tetragonal Ni12CuSb3 (No. 123) was studied in r²SCAN, where its calculated electronic band gap E_g with SOC included equals 0.00 eV.
monoclinic C10H8Br2Cl2CuN2 (No. 14) was studied in r2SCAN+rVV10, where its Bader volume averaged over N sites equals 12.0 Å3, its Bader volume averaged over H sites equals 5.7 Å3, its Bader volume averaged over Cu sites equals 11.0 Å3, its Bader volume averaged over C sites equals 10.2 Å3, its Bader volume averaged over Br sites equals 34.1 Å3 and its Bader volume averaged over Cl sites equals 29.6 Å3.